formula & symmetry & theory & enthalpy of formation [eV/atom] \\
\hline
HfSe$_2$ & #29 & MACE-MPA-0+D3(BJ) (machine-learned potential) & -1.19 \\